## Zn2SeS (P-4m2)
PBEsol, with HSE06's band energies results
momentum relaxation time τm for holes: 26 fs
μh along c (tetragonal, trigonal or hexagonal): 48 cm²/Vs
μh (best axis, full matrix elements): 68 cm²/Vs
thermopower magnitude at a hole density of 10¹⁸ cm⁻³ from the same model: 440 uV/K
m*_DOS,h (HSE06 bands): 0.67 m₀
in-plane (basal) mobility of electrons in a uniaxial crystal: 520 cm²/Vs